{"compound": "ordered Sn0.75Si0.25S2", "system": "neutral vacant S site (Va_S) (site 3 of 3) in a sheet, periodic cell with 24 atoms", "method": "HSE06@PBE", "remark": "doubtful", "ionization energy [eV]": 6.12}